formula  case  method  remark  initial-state W 4f binding-energy shift caused by the defect (one atom 3.2 Å from the defect's centre, the lower in value of 2 sorts there) [eV]  initial-state W 4f binding-energy shift caused by the defect (one atom 3.2 Å from the defect's centre, the higher in value of 2 sorts there) [eV]  initial-state O 1s binding-energy shift caused by the defect (one atom 3.2 Å from the defect's centre) [eV]  initial-state O 1s binding-energy shift caused by the defect (one atom 3.3 Å from the defect's centre) [eV]  initial-state Hf 4f binding-energy shift caused by the defect (one atom 3.4 Å from the defect's centre) [eV]  initial-state W 4f binding-energy shift caused by the defect (one atom 3.5 Å from the defect's centre) [eV]
W(110)–monoclinic HfO2(010)–W(110) junction with O added at an areal density of 5.6 nm⁻²  La on Hf's site (2.7 Å into the monoclinic HfO2(010) from the electrode's outer plane; nearest its centre are La at 0.0 Å, O at 2.2 Å and O at 2.4 Å) in a stack  PBEsol on r2SCAN geometries  atoms' shifts narrowly missed their lab check; one small model of the interface; includes a wider rearrangement of the stack; atoms move off their sites  -0.26  0.00  0.82  -0.09  -0.44  -0.19